When Nb2Rh3In in P4/mmm is calculated with r2SCAN, the ε2^inter(3 eV) is 18 and the ε2^inter(5 eV) is 13.